DFT results

rev-vdW-DF2 predicts that Co(0001) with adsorbed CH2C(O)CHC(CH)O (remark: this method missed its lab check) has a formation energy (against CH4(g), H2O(g) and H2(g)) of 5.62 eV.

RPBE//rev-vdW-DF2 predicts that IrF adsorbed on Al/Ir-terminated IrAl(110) (remark: the same calculation in rev-vdW-DF2 missed its lab check) has a formation energy (against Ir(s), HF(g) and H2(g)) of 0.85 eV.

rev-vdW-DF2 predicts that CH3C(CH)CHC(CH)CH3 adsorbed on Ru(10-15) (remark: this method missed its lab check) has a formation energy (against CH4(g) and H2(g)) of 4.44 eV.

r²SCAN+rVV10//rev-vdW-DF2 gives Rh(211) with adsorbed CH2OH (remark: the same calculation in rev-vdW-DF2 missed its lab check; the slab's lower magnetic state isn't used) a formation energy (against CH4(g), H2O(g) and H2(g)) of 0.53 eV.

rev-vdW-DF2 predicts that Mo(111) with adsorbed CH2C(C)CH2 (remark: this method missed its lab check) has a formation energy (against CH4(g) and H2(g)) of 2.86 eV.

HISS predicts that self-trapped holes (a peroxide at charge +2) in amorphous InGaZnO4 (on atoms within a few Å of an O site at the top of the valence band, originally bonded to Zn at 1.89 Å, Zn at 1.98 Å, Zn at 2.00 Å, Zn at 2.00 Å, Fermi level at the conduction band minimum, against the perfect film) (remark: a learned potential made the glass; not checked against measurements, and a related check on crystals missed; a single hole may be bound too weakly; one site in one model) has a formation energy (charge +1) of 2.60 eV.

r²SCAN+rVV10//rev-vdW-DF2 predicts that AlCl2(ads) on Al-terminated CuAl2(001), θ phase (remark: the same calculation in rev-vdW-DF2 missed its lab check) has a formation energy (against Al(s), HCl(g) and H2(g)) of -3.22 eV.

rev-vdW-DF2 predicts that CH2CHCH2 adsorbed on Si-terminated CoSi2(111) with 16.1 × 10¹⁴ atoms/cm² of predeposited Si (in-plane cell area 1.12 nm²) (remark: this method missed its lab check on clean surfaces) has a formation energy (against CH4(g) and H2(g)) of 2.00 eV and a change in adsorption energy from the clean surface (positive if weaker) of -0.44 eV.

rev-vdW-DF2 gives cyclo[CH(Si)CHCHCHCH] adsorbed on Si-terminated ZrSi2(021) (axes c < a < b) (remark: this method missed its lab check) a formation energy (against SiH4(g), CH4(g) and H2(g)) of 4.77 eV.

optB88-vdW//rev-vdW-DF2 predicts that OH adsorbed on the TiSi2 (131) facet terminated by silicon and titanium (C54 structure, a axis shortest, c axis longest) (remark: the same calculation in rev-vdW-DF2 missed its lab check) has a formation energy (against H2O(g) and H2(g)) of -1.61 eV.

DD-PBE0 predicts that an interstitially incorporated N2 molecule in amorphous gallium-zinc oxide (Ga:Zn molar ratio of 2:1) (site: beside a void, species at charge 0: N2 molecule, metal bonds: none for one N and Zn at 2.50 Å for the other, Fermi level: CBM, reference: N2 gas) (remark: a learned potential made the glass; not checked against measurements; without dispersion; one site in one model) has a formation energy (charge 0) of 1.04 eV.

HISS predicts that oxygen interstitial (O_i) in amorphous Ga-Zn oxide with Ga:Zn = 1:2 (at a site where it rests at charge 0 as a peroxide ion, with O bonded to Zn at 1.97 Å, Zn at 2.04 Å, Zn at 2.20 Å, and O bonded to Zn at 2.01 Å, Ga at 2.20 Å, Zn at 2.50 Å, Fermi level at the conduction band minimum, against ½O2) (remark: a learned potential made the glass; not checked against measurements, and a related check on crystals missed; one site in one model) has a formation energy (charge 0) of 0.27 eV.